formula & symmetry & case & theory & remark & result \\
\hline
half-Heusler BiRhZr & - & - & MS0 & - & mean electron effective mass 1.56 m_e \\
marcasite-type RuN₂ & - & at 6 GPa & optB88-vdW & - & calculated band gap 0.00 eV \\
Ti₂HfC₃ & P3̄m1 & at 5 GPa & HSE & - & volume 12.6 Å³/atom \\
InLa₂SrN & P4/mmm & - & PET-OMat-S (machine-learned potential) & - & volume 27.9 Å³/atom \\
Pb₃Sn₃S₂Se₄ & C2 & +1% biaxial strain in the (010) plane & r²SCAN & - & lowest optical phonon at the zone centre (negative if imaginary) -52.20 cm⁻¹ \\
Cd₇S₂Se₃Te₂ & R3m & - & PET-MAD-S 1.6+D3(BJ) (machine-learned potential) & - & elastic constant C44 13.12 GPa; Poisson's ratio (Hill average) 0.362; longitudinal speed of sound in a polycrystal 3.554 km/s; transverse speed of sound in a polycrystal 1.653 km/s; elastic Debye temperature 180.4 K \\
GaPbTlF₆ & P3 & - & GGA-PBEsol & without LO-TO splitting & highest zone-center phonon frequency 499 cm-1 \\
TiHf₂Pb₃O₉ & P3m1 & - & MACE-MPA-0 (machine-learned potential) & - & volume 14.1 Å³/atom \\
HfSSe & P3m1 & -2.4% biaxial strain in the (0001) plane & HSE06+D3(BJ) & - & volume 21.3 Å³/atom \\
GaInB₂N₄ & I4̄2m & - & PET-OMAD-S (machine-learned potential) & - & volume 9.1 Å³/atom \\
NiCuPb2 & P-3m1 & - & HSE & - & elastic constant C13 61.30 GPa; elastic constant C33 107.7 GPa; elastic constant C44 49.21 GPa; Poisson's ratio (Hill average) 0.336; longitudinal speed of sound in a polycrystal 3.218 km/s; transverse speed of sound in a polycrystal 1.599 km/s \\
Ag₃Pd₂ & C2/m & - & HSE & - & formation energy -0.13 eV/atom \\
AlCu₂Pt & P4/mmm & - & GGA-PBEsol & - & elastic constant C13 149.9 GPa; elastic constant C33 241.3 GPa; elastic constant C44 88.84 GPa; Drude plasma energy (mean over directions) 6.696 eV; Drude plasma energy (in the basal plane) 7.188 eV; Drude plasma energy (along c) 5.584 eV \\
Ga₂In₂PAs₃ & R3m & at 2 GPa & HSEsol & - & calculated smallest direct gap 0.626 eV \\
Cd2Hg2ZnSe5 & R3m & +1.2% biaxial strain in the (10-10) plane & r2SCAN0 & - & calculated band gap 1.36 eV \\
Ga₂Na₂SeTe₃ & C2 & - & GGA-PBEsol & - & static dielectric constant 10.6 \\
BaSrLa2I10 & C2 & - & AM05 & - & hole mass (harmonic mean over directions) 0.620 m_e \\
InPdPtSc & F4̄3m & -3.6% biaxial strain in the (111) plane & r²SCAN & - & density of states within about 0.2 eV of the Fermi level 0.437 states/eV per atom; mean Fermi velocity 7.101 10⁵ m/s; energy relative to the unstrained cell 38.80 meV/atom; mean in-plane stress, positive in tension -10.04 GPa \\
CuHf₄C₂S & P6̄m2 & - & GGA-PBEsol & - & density of states within about 0.2 eV of the Fermi level 0.587 states/eV per atom \\
ordered SnS₁.₇₅Se₀.₂₅ & Cm & - & rVV10 & without LO-TO splitting & highest zone-center phonon frequency 324 cm-1 \\
LiBSiO₄ & I4̄ & - & GGA-PBEsol & - & formation energy -2.67 eV/atom \\
Mo₃TiC₂Sn₂ & P3m1 & - & GGA-PBEsol & - & elastic constant C44 73.36 GPa; Poisson's ratio (Hill average) 0.323; longitudinal speed of sound in a polycrystal 5.725 km/s; transverse speed of sound in a polycrystal 2.928 km/s; elastic Debye temperature 401.0 K \\
Zn₅SSe₂Te₂ & R3m & - & Stillinger-Weber (force field) & without LO-TO splitting & highest zone-center phonon frequency 417 cm-1 \\
Gd3C & Immm & - & r²SCAN & - & Poisson's ratio (Hill average) 0.361; longitudinal speed of sound in a polycrystal 3.124 km/s; transverse speed of sound in a polycrystal 1.455 km/s; elastic Debye temperature 163.6 K \\
BiSnIn₂Cu & P3m1 & - & SG4 & - & volume 24.9 Å³/atom \\
MgHg3O4 & I4/mmm & - & LDA & - & volume 12.7 Å³/atom \\
Ga₅InP₃Sb₃ & P3m1 & at 3 GPa & GAM & doubtful: differences from other cells or methods may come from unequal k-meshes, smearings or other settings & lowest optical phonon at the zone centre (negative if imaginary) 12.80 cm⁻¹ \\
Au₃VY₂ & R3̄m & - & r²SCAN & - & net magnetic moment 0.66 μB/atom \\
FeN4 & P-1 & -2% biaxial strain in the (001) plane & GGA-PBEsol & - & lowest optical phonon at the zone centre (negative if imaginary) 348.9 cm⁻¹ \\
Cu₂SrO₂ & I4₁/amd & - & BEEF-vdW & - & volume 15.6 Å³/atom \\
Mg₃Sb₂O₈ & R3̄m & - & HSE06+BSE & - & binding energy of the lowest direct exciton 0.694 eV \\
MgLaPd2Al & I-4m2 & - & optB88-vdW & - & formation energy -0.80 eV/atom \\